antipolar orthorhombic (Pbca) ZrO2 with In on 6.25% of the cation sites and compensating vacancies on 1.56% of the O sites, clamped to the polar phase's (111) plane at -2% biaxial strain, in its own lowest orientation, one quasi-random Zr30In2O63 cell by r2SCAN+rVV10 -> Q_Bader(In), mean 2.01 e, Q_Bader(Zr), mean 2.68 e, Q_Bader(O), mean -1.34 e